{"compound": "monoclinic BeSnAsP", "space_group": "Cc, no. 9", "system": "temp. 300 K", "method": "DFT-r2SCAN", "third-order force as a percentage of the second-order force for classical thermal displacements": 16, "4ph percentage of the scattering rate of heat-carrying modes": 6, "percentage of κ_lat carried by phonon coherences": 0.00}
{"compound": "α-boric oxide", "system": "temp. 300 K", "method": "DFT-r2SCAN", "third-order force as a percentage of the second-order force for classical thermal displacements": 12, "4ph percentage of the scattering rate of heat-carrying modes": 14, "percentage of κ_lat carried by phonon coherences": 4}